Computed values

[r2SCAN+rVV10 + harmonic transition-state theory on rescaled r2SCAN geometries and vibrations] Ti₂CN in I4₁/amd, No. 141, migration of the O interstitial, at rest O takes a site of N and pushes that atom out, in the slowest direction, within the (001) plane (remark: not checked against measurements; the lowest interstitial has a host atom off its site, which may take a high barrier to reach; in the undisturbed crystal it would dissolve less, bind to vacancies much more strongly and perhaps move faster; most of the impurity would be trapped at vacancies, so a measured diffusivity would be lower; reaching this path from the most stable site may cost more): log₁₀[D(100 °C)/(m² s⁻¹)] = -31.7, log₁₀[D(400 °C)/(m² s⁻¹)] = -21.1, log₁₀[D(800 °C)/(m² s⁻¹)] = -16.2, diffusion Ea (local Arrhenius slope, 400 °C) = 1.76 eV, log10 of the diffusion pre-exponential factor D0 (m²/s) at 400 °C = -7.9
[HSE06 on r2SCAN geometries] amorphous In-Ga-Zn oxide (In:Ga:Zn = 1:1:2), In atom (bonded to 6 O; 3.81 Å from the defect) at an O vacancy (charge +2; the missing O was bonded to 2 In and 2 Zn; nearest metals Zn at 2.3 Å, In at 2.3 Å, In at 2.4 Å, Zn at 2.9 Å and Zn at 3.2 Å) (remark: such values missed their lab check, which had only other elements; a learned potential made the glass; includes a lasting rearrangement of the glass; the sign means little, as η is near 1): ¹¹⁵In NQCC (C_Q) = 156 MHz
[r2SCAN+rVV10 + transition-state theory with a kT/h prefactor] a Si dangling bond (backed by three O) near the interface of SiO2 on Si0.5Ge0.5(001) strained to Si, 3.6 Å into the amorphous SiO2 from interface 2, total charge 0, reaction: Si-H + H2O → Si-OH + H2 (remark: one path at one site in one model; an end point may not be fully relaxed; the products have a lower arrangement; not checked against measurements): base-10 logarithm of the reverse rate constant (s⁻¹) including zero-point energy at 125 °C = -12.6, base-10 logarithm of the reverse rate constant (s⁻¹) including zero-point energy at 400 °C = -2.0
[r²SCAN] tetragonal (P42/nmc) HfO2 with Gd on 12.5% of the cation sites and compensating vacancies on 3.12% of the O sites, clamped to the polar phase's (111) plane at 0% biaxial strain, in its own lowest orientation, one quasi-random Hf28Gd4O62 cell (remark: not checked against measurements; the tetragonal cell is distorted, and is tetragonal only on average): tr(ε∞)/3 = 4.64